## rutile GeO2 in P42/mnm, Zn on Ge's site, charge 0, spin 1, about Cs symmetry
DD-PBE0 on HSE06 geometries results
total spin population on the Ge atoms: -0.04 electrons
total spin population on the O atoms: 1.87 electrons
total spin population on the Zn atoms: 0.17 electrons